DFT results

crystal  system  functional  remark  ⁷¹Ga C_Q [MHz]
amorphous InGaZnO4  Ga atom (bonded to 5 O; 3.69 Å from the defect) at an O vacancy (charge 0; the missing O was bonded to 1 In, 2 Ga and 1 Zn; nearest metals In at 1.6 Å, Zn at 2.0 Å, Ga at 2.3 Å, Ga at 2.5 Å and Ga at 2.8 Å)  HSE06 on r2SCAN geometries  such values missed their lab check; a learned potential made the glass  -15.4